Relaxed structures from a DFT study of the gas-phase oxidative addition RhCl(CO)2 + SiHCl3 → RhH(SiCl3)Cl(CO)2

They can include metastable forms and fragments. Learned potentials proposed many of the starting structures.

A free molecule (2 C, 4 Cl, 1 H, 2 O, 1 Rh and 1 Si atoms, singlet), relaxed in ωB97X-D3(BJ):
11
pbc="F F F"
Rh 0.551 -0.256 0.663
C 0.203 1.387 1.663
O 0.03 2.329 2.256
C 0.987 -1.918 -0.27
O 1.266 -2.877 -0.79
Cl 2.787 -0.072 1.256
Cl -1.766 -1.201 -1.989
Si -0.919 0.335 -0.946
Cl -2.424 1.584 -0.366
Cl 0.232 1.378 -2.27
H -0.947 -0.689 0.795
